Q: What does r²SCAN on HSE06 geometries give for a defect pair of a N-on-O substitution and a Ti-on-In substitution in bixbyite indium oxide (charge +1, spin 1/2, on the In site with 6 O at a mean 2.19 Å, about C1 symmetry, nucleus: O with 3 In at 2.12 to 2.25 Å and 1 Ti at 2.14 Å, 2.58 Å from the atom with the most spin) (remark: this charge is never the stable one; in a test radical the isotropic part was over 25% off the all-electron value)?
A: The isotropic part of the ¹⁷O hyperfine tensor is -34.8 MHz and the anisotropic ¹⁷O hyperfine coupling constant b (A∥ = a + 2b) is -16.8 MHz.

Q: What does r²SCAN+rVV10 give for the etch step (*Si)(*SiH)SiF2 + F2(g) → (*SiH)SiF3 + *SiF (F2 breaking the Si-Si back bond; once the site has reacted with 1 HF) on Si(110) surface with each topmost Si atom bonded to one H atom (1.25 nm² surface cell) (remark: its k-points omit Γ, so the gap may be too wide)?
A: The highest occupied level of the slab relative to the vacuum level before reaction is -5.50 eV, the E_LUMO − E_vac of the slab before reaction is -3.45 eV, the position of the slab's highest occupied electronic level after the step and loss of any gaseous product (vacuum level set to zero) is -5.86 eV and the vacuum-aligned lowest unoccupied level of the product slab, free of gaseous products is -3.78 eV.

Task: estimate the r2SCAN result for an O atom (bonded to 3 In and 1 Ga; 3.03 Å from the defect) at an O vacancy (charge 0; the missing O was bonded to 4 In; nearest metals In at 1.7 Å, In at 2.3 Å, In at 2.6 Å, In at 2.7 Å and Ga at 2.9 Å) in amorphous InGaO_x (In/Ga = 3/1) (remark: such values missed their lab check; a learned potential made the glass; it may ionize in a larger cell).
Answer: nuclear quadrupole coupling constant C_Q of ¹⁷O 1.83 MHz and quadrupolar asymmetry parameter ηQ 0.49

Task: estimate the DD-r²SCAN result for a vacancy of P in zinc-blende GaP (space group F-43m) (net spin 1 μB at charge 0 and 0 μB at charge -1) (remark: one charge is never the lowest (negative U)).
Answer: acceptor level (0/−) above Ev 1.11 eV and acceptor level (0/−) below Ec 1.24 eV

Task: estimate the r²SCAN on HSE06 geometries result for a defect pair of a Sc-on-Zr substitution and a missing O atom in monoclinic zirconia (space group P21/c) (charge 0, spin 1/2, on the O site with 3 Zr at a mean 2.09 Å, about C1 symmetry, nucleus: O with 4 Zr at 2.11 to 2.28 Å, 4.97 Å from the atom with the most spin).
Answer: N↑ − N↓ in the atom's Voronoi cell 0.009 electrons

Q: What does PBEsol give for intergranular diffusion of Bi along the Σ5 (310)[001] symmetrical tilt boundary in fcc Rh (remark: the same calculation in r2SCAN missed its lab check)?
A: The Bi–V pair migration energy along [001] (Rh sites) is 1.82 eV and the Bi–V pair migration energy along [1-30] (Rh sites) is 1.95 eV.

Q: What does binary-encounter-Bethe (BEB) theory on G0W0 levels//ωB97X-D3(BJ) give for gaseous Ni(C2H4)(CO)2 (name: dicarbonyl(ethylene)nickel) (remark: not checked against measurements)?
A: The maximum total electron ionization cross section σ_max is 15.7 Å² and the electron energy at the ionization cross section maximum is 94 eV.

Task: estimate the LAK on r²SCAN geometries result for a Ga atom (bonded to 3 O; to 4 O without the defect; 1.53 Å from the defect) at an O vacancy holding one H (charge -1; as H on metal; the missing O was bonded to 1 In, 1 Ga and 2 Zn; nearest metals Ga at 1.5 Å, Zn at 1.9 Å, In at 2.0 Å, Zn at 2.7 Å and Zn at 2.8 Å) in amorphous multicomponent oxide with In, Ga and Zn cations in a mole ratio of 5:1:6 (remark: such values missed their lab check; a learned potential made the glass; it may ionize in a larger cell; metals trap two of the electrons, and in HSE06 such forms are almost never as stable as charge +1).
Answer: C_Q (e²qQ/h) of ⁷¹Ga 16.2 MHz

Q: What does rev-vdW-DF2 give for the band of the rock of CH3 bonded to N (the 3rd highest in wavenumber of 3 such; 4 modes per cell) at the reacting site before the step N-Hf(NH2)(NMe2)2* + NH3 → N-Hf(NH2)2(NMe2)* + HNMe2 (earlier: Hf(NMe2)4 binds at N-H and loses NMe2 as HNMe2, then NH3 replaces the grafted group's NMe2 with NH2, releasing HNMe2) on β-Si3N4(0001) with 6.0 NH2 and 6.0 NH per nm² (1.5 nm² cell) (remark: such values missed their lab check in r2SCAN+rVV10)?
A: The intensity-weighted band center in the harmonic approximation is 1046 cm⁻¹.

Task: estimate the r2SCAN result for an O atom (bonded to 2 In and 1 Ga; 1.87 Å from the defect) at interstitial H (charge -1; as a hydroxyl; nearest metals In at 2.5 Å, Ga at 2.6 Å, In at 2.6 Å, In at 2.7 Å and In at 3.3 Å) in amorphous InGaO_x (In/Ga = 2/1) (remark: not checked against measurements; a learned potential made the glass; metals trap two of the electrons, and in HSE06 such forms are almost never as stable as charge +1; without the cell's charged background, about 0.2 eV higher per unit of positive charge; with the core hole its sign may differ).
Answer: initial-state contribution to the O 1s binding energy shift from the average over O atoms in the defect-free film -0.03 eV and O 1s BE shift (initial state only, same atom, defective minus pristine) -0.37 eV

Task: estimate the r²SCAN on r²SCAN+rVV10 geometries result for a surface Ge atom (bonded to 2 Ge and Si, and to C of the adsorbate; 0.4 Å below the adsorbate-free surface's top heavy atom) beside reacted InMe3 (split into CH3In (on Ge and Si), CH3 (on Ge) and CH3 (on Si)) on clean p(2×2)-reconstructed Si0.5Ge0.5(100) surface with asymmetric dimers (coverage 0.82 × 10¹⁴ cm⁻²) (remark: one random arrangement of the alloy; other products may be lower).
Answer: Bader atomic charge q(Ge) in the electronic ground state 0.35 e and Bader charge on core-ionised Ge, counting the hole's positive charge -0.07 e

Task: estimate the PBEsol on HSE06 geometries result for Rh on Hf's site in HfZrO4 (space group Pc) (polar orthorhombic phase, Hf and Zr in alternate (001) planes, charge 0, spin 1/2, about C1 symmetry).
Answer: integrated spin density summed over all Hf sites 0.00 electrons, integrated spin density summed over all O sites 0.37 electrons, integrated spin density summed over all Rh sites 0.61 electrons and integrated spin density summed over all Zr sites 0.02 electrons

Q: What does RPBE//rev-vdW-DF2 give for the reaction cyclo[CH(SiCl)CHCHCHCH]* → cyclo[CH(Si)CHCHCHCH]* + Cl* on Si-terminated Mo5Si3(110)?
A: The transition-state energy relative to the adsorbed reactant is 1.04 eV.

Task: estimate the PBEsol on HSE06 geometries result for Si on Hf's site next to W on Hf's site in monoclinic HfO2 (space group P21/c) (charge -2, spin 1, about C1 symmetry, nucleus: O with 1 Si at 1.67 Å and 2 Hf at 2.11 to 2.19 Å, 4.43 Å from the atom with the most spin) (remark: may be spin-contaminated).
Answer: isotropic part of the ¹⁷O hyperfine tensor 28.4 MHz, anisotropic ¹⁷O hyperfine coupling constant b (A∥ = a + 2b) 3.86 MHz, ¹⁷O NQCC -3.05 MHz and N↑ − N↓ in the atom's Voronoi cell -0.048 electrons

Q: What does r2SCAN give for a defect pair of a substitutional Cr atom and a vacancy in fcc silver (ground-state configuration along the migration path) (remark: a rival form or path lies close; the same calculation in PBEsol missed its lab check)?
A: The Ω_rel is -6.3 Å3.

Q: What does HISS give for a Ti-on-Mg substitution in periclase (magnesium oxide) (net magnetization 1 μB (q = +1), 2 μB (q = 0)) (remark: the carrier changes its orbital on the way; such barriers missed their lab check, and real ones can be far lower)?
A: The non-radiative electron-capture barrier by Marcus theory, starting from charge state +1 is 0.17 eV.

Task: estimate the HSE06 on r²SCAN+rVV10 geometries result for monoclinic (P21/c) Hf0.25Zr0.75O2 with Al on 6.25% of the cation sites and compensating vacancies on 1.56% of the O sites (stress-free, one quasi-random Zr23Hf7Al2O63 cell) (remark: not checked against measurements).
Answer: ΔE vs. Pca2_1 -61.1 meV per formula unit

Q: What does binary-encounter-Bethe (BEB) theory on Hartree-Fock orbitals with an ωB97M-V threshold give for gaseous Pd(OH)(dmap) (name: (1-dimethylamino-2-propoxo)(hydroxo)palladium) (remark: not checked against measurements)?
A: The total EI cross section (8 eV) is 0.00457 Å², the total EI cross section (10 eV) is 0.285 Å², the total EI cross section (12 eV) is 0.799 Å², the total EI cross section (15 eV) is 2.31 Å², the total EI cross section (20 eV) is 6.69 Å² and the total EI cross section (30 eV) is 13.9 Å².

Q: What does PBEsol on r²SCAN geometries give for Os in solid solution in tantalum nitride (TaN) (space group P-62m) (chemical potentials bounded by the elemental phases or spontaneous vacancy formation, competing compounds not considered) (remark: not checked against measurements; may not be converged with the cell's size; this route is in doubt)?
A: The activation energy for interstitial diffusion at equilibrium under Ta-rich conditions, referenced to the most stable site is 7.23 eV and the activation energy for interstitial diffusion at equilibrium under N-rich conditions, referenced to the most stable site is 9.92 eV.

Q: What does ωB97M-V/SMD//B3LYP-D4 with 12 explicit outer waters give for the acid dissociation [Ba(H3SiO4)(H2O)8]⁺ ⇌ [Ba(H2SiO4)(H2O)8] + H⁺ in water (ligand, in any protonation state: silicate) (remark: this method missed its lab check; the method's mean absolute error on like measurements is 1.6 log units)?
A: The negative base-10 logarithm of the acid dissociation constant at 25 °C is 8.9 and the standard Gibbs free energy of reaction at 25 °C is 51.0 kJ mol⁻¹.

Task: estimate the harmonic transition-state theory on r²SCAN+rVV10//rev-vdW-DF2 result for the conversion of SiH3N(C(CH3)(NCH(CH3)2))(CH(CH3)2) adsorbed on Cu(111) into surface-bound SiH2N(C(CH3)(NCH(CH3)2))(CH(CH3)2) and one hydrogen adatom (remark: the same calculation in rev-vdW-DF2 missed its lab check on barriers).
Answer: log10 of the reverse rate coefficient in s⁻¹ per surface site at 300 °C, for unit coverages of the reacting species 8.2 and base-10 logarithm of the reactive sticking coefficient at 300 °C 0.0

Task: estimate the rev-vdW-DF2 result for the reaction AlI3* + NiCl2* → AlClI3* + NiCl* on Al-terminated Ni2Al3(10-11) (remark: further bonds break past the saddle).
Answer: transition-state Ni–Cl bond length for the bond being broken 3.24 angstrom, Al-Cl separation at the saddle point for the nascent bond 2.21 angstrom, modulus of the imaginary harmonic frequency of the transition structure on a rigid slab 40 cm⁻¹, Bader charge on the adsorbate in the transition state (net) -3.85 e and ZPVE correction to the forward barrier height -0.01 eV

Task: estimate the r²SCAN+rVV10//rev-vdW-DF2 result for CH3O adsorbed on Ir(111) precovered with 3.9 CO per nm² (1.03 nm² cell) (remark: the same calculation in rev-vdW-DF2 missed its lab check on clean surfaces).
Answer: energy of formation from CH4(g), H2O(g) and H2(g) 1.23 eV and weakening of adsorption relative to the clean surface (positive if weaker) 0.14 eV

Q: What does harmonic transition-state theory on RPBE//rev-vdW-DF2 give for the decomposition of adsorbed SiH3CH3 to adsorbed SiH2CH3 and adsorbed H on silicon-terminated tetragonal WSi2(112) with 14.5 extra silicon atoms preadsorbed per square nanometer (surface cell area 1.24 nm²) (remark: the surface itself rearranges; the layer rearranges into a lower form than its reference; the search may have missed a lower arrangement of the layer)?
A: The base-10 logarithm of the reactive sticking coefficient at 300 °C is -7.5.

Task: estimate the DD-PBE0 + transition-state theory with r²SCAN prefactors result for a-InGaZnO4:Cl_i (mean across sites) (remark: a learned potential made the glass; not checked against measurements; a lower hop is often missed; one hop doesn't show how mobile it is).
Answer: decimal logarithm of the per-second rate for Cl hopping to another site over the lowest barrier, charge -1, at 100 °C -3.8, decimal logarithm of the per-second rate for Cl hopping to another site over the lowest barrier, charge -1, at 250 °C 1.0 and decimal logarithm of the per-second rate for Cl hopping to another site over the lowest barrier, charge -1, at 400 °C 3.6

Task: estimate the r²SCAN+rVV10 result for the reaction Ta-O + HBr → Ta-Br + H-O of one molecule with one Ta-O bond in non-crystalline Ta2O5 (precursor state, intact molecule beside a representative 1.93 Å bond in a 135° Ta–O–Ta bridge, target Ta bound to 5 O, departing O to 2 Ta) (remark: a learned potential made the glass; other bonds change too).
Answer: partial charge of the attacked tantalum from Bader analysis 2.90 e, leaving O Bader charge -1.20 e, Bader charge q of the Br from the incoming molecule -0.12 e and QTAIM charge of the transferred H atom 0.19 e

Task: estimate the LAK on r²SCAN geometries result for an O atom (bonded to 3 Ga at 1.85 to 2.06 Å) (the lower in coupling of 2 such) in amorphous Ga-Zn oxide (Ga:Zn = 5:1) (defect-free, quenched sample 6) (remark: such values missed their lab check; a learned potential made the glass).
Answer: nuclear quadrupole coupling constant C_Q of ¹⁷O 4.28 MHz

Task: estimate the RPBE result for Si diffusion along the coincidence interface of Ru(0001) with Ti-terminated TiN(111) (matched at 16:13 surface cells, rotated by 13.9°, TiN strained by 0.3% and 0.3%) (remark: the same calculation in r2SCAN missed its lab check; an idealized interface).
Answer: Si–V pair migration energy along [2-1-10] (Ru sites) 1.92 eV and Si–V pair migration energy along [01-10] (Ru sites) 1.92 eV

Task: estimate the r²SCAN on r²SCAN+rVV10 geometries result for a C atom (in C5H16NSi, which has no bond to the surface; bonded to 3 H and N; one of 2 alike) of reacted SiMe3(NMe2) (turned into C5H16NSi (with H from the slab, with no bond to the surface)) on α-quartz SiO2(10-10) with 7.6 vicinal silanols per nm² (coverage 0.76 per nm²) (remark: other products may be lower).
Answer: Bader atomic charge q(C) in the electronic ground state 0.23 e, Bader charge on core-ionised C, counting the hole's positive charge -0.77 e and adsorbate Bader electron gain in the core-hole state (overstates charge transfer) 0.08

Q: What does r2SCAN give for interstitial P (P_i) diffusion in tungsten carbide (WC) (space group P-6m2) (resting state P_C plus kicked-out C, rate-limiting saddle of three-dimensional migration, CN = 2 C + 3 W, off-lattice host W)?
A: The q_Bader(P) is 0.94 e and the phosphorus atomic volume V from Bader partitioning is 8.8 Å3.

Task: estimate the r²SCAN+rVV10 result for tetragonal P42/nmc Hf0.5Zr0.5O2 with Ce substituting 12.5% of the cations (epitaxially strained to the (001) plane of the polar phase at 0% biaxial strain, in its own lowest-energy orientation, single Hf14Zr14Ce4O64 SQS).
Answer: in-plane film stress, averaged over the two in-plane directions (tensile > 0) 1.2 GPa

Q: What does r2SCAN give for a Ga atom (neighbours O at 1.79, 1.83 and 1.88 Å; H at 1.65 Å; nearest metal Ga at 2.96 Å; 1.65 Å from the defect) at an O vacancy holding two H (charge +2; as one H on metal and a hydroxyl; the missing O was bonded to 2 Ga; nearest metals Ga at 1.8 Å, Ga at 2.0 Å, Ga at 2.7 Å, In at 3.3 Å and In at 3.5 Å) in amorphous InGaO_x (In/Ga = 1/2) (remark: such values missed their lab check; a learned potential made the glass; the sign means little, as η is near 1)?
A: The C_Q (e²qQ/h) of ⁷¹Ga is 23.3 MHz and the quadrupolar asymmetry parameter ηQ is 0.98.